Computed values

- MgZn2STeSe (C2): PET-MAD-S 1.6 (machine-learned potential) bulk modulus 54 GPa
- TiMnIrSn (F-43m): LDA bulk modulus 236 GPa
- Al2TeSe4 (I4/m): GGA-PBEsol bulk modulus 24 GPa
- MgHf3ZrZn (I4/mmm): PET-OMat-S (machine-learned potential) bulk modulus 70 GPa
- SrPd7 (Fm-3m): HSE06 bulk modulus 124 GPa
- InAl4PAs4 (R3m): PET-OMat-S+D3(BJ) (machine-learned potential) bulk modulus 71 GPa
- In2GaBSb4 (Pmm2): GGA-PBEsol bulk modulus 53 GPa
- RbLiSeO4 (F-43m): GGA-PBEsol bulk modulus 37 GPa
- ZrInSn (Cmcm): GGA-PBEsol bulk modulus 94 GPa
- BaCa3Pd (Pm-3m): LDA bulk modulus 28 GPa
- BaSr2CaZn (P4/mmm): GGA-PBEsol bulk modulus 17 GPa
- Zr4C3O (Pm-3m): MACE-MPA-0 (machine-learned potential) bulk modulus 261 GPa
- Cs2SnH6 (P-3m1): MACE-MPA-0 (machine-learned potential) bulk modulus 14 GPa
- K4Ca2Cd2Bi3Sb (Fmm2): GGA-PBEsol bulk modulus 21 GPa
- Cs2K2AuCl3 (P4/mmm): GGA-PBEsol bulk modulus 15 GPa
- Al2AsP (R3m): PET-OMat-S (machine-learned potential) bulk modulus 74 GPa
- Nb6TaZn (I4/mmm): GGA-PBEsol bulk modulus 176 GPa
- WNb3Si3Ge (Pm): PET-OMat-S (machine-learned potential) bulk modulus 162 GPa
- Sc3Cu4Si2 (P-62m): PET-MAD-S 1.6 (machine-learned potential) bulk modulus 106 GPa
- MgHfZn6 (P4/mmm): GGA-PBEsol bulk modulus 88 GPa
- GaAlB2N4 (R3m): GGA-PBEsol bulk modulus 252 GPa
- Ga2ZnGeO6 (R3): GGA-PBEsol bulk modulus 205 GPa
- YSc2AlN4 (Cmmm): PET-OMat-S (machine-learned potential) bulk modulus 186 GPa
- FeRu2Co3Ga6 (C2/m): GGA-PBEsol bulk modulus 210 GPa
- V3CN2 (Immm): PET-OMat-S (machine-learned potential) bulk modulus 294 GPa
- La6BiPSe4 (C2/m): GGA-PBEsol bulk modulus 71 GPa
- HfZr3CN3 (Pmm2): PET-OMat-S (machine-learned potential) bulk modulus 234 GPa
- CaPdGa6 (P4/mmm): HSE06 bulk modulus 71 GPa
- CaAgO2 (C2/m): MACE-MPA-0 (machine-learned potential) (remark: doubtful) bulk modulus 87 GPa
- Zr4PdAg3 (P4/mmm): GGA-PBEsol bulk modulus 122 GPa
- V5WN6 (P-62m): GGA-PBEsol bulk modulus 370 GPa
- RhAl3 (Pm-3m): PET-OMat-S (machine-learned potential) bulk modulus 139 GPa